Computed values

scandium nickel silicide Sc3Ni2Si3 (Cmcm) by r²SCAN -> work of adhesion to Cu(111) by r2SCAN 2.10 J/m², energy of the interface with Cu(111) by r2SCAN 0.78 J/m², wetting ratio with Cu(111) by r2SCAN 0.668
scandium tantalum nitride ScTaN2 (P63/mmc) by r²SCAN -> work of adhesion to Cu(111) by r2SCAN 1.53 J/m², energy of the interface with Cu(111) by r2SCAN 2.46 J/m², wetting ratio with Cu(111) by r2SCAN 0.49
Hf2Sn (P63/mmc), partner: Cu(111), face: (1 1 0) by r²SCAN -> work of adhesion to Cu(111) by r2SCAN 2.55 J/m²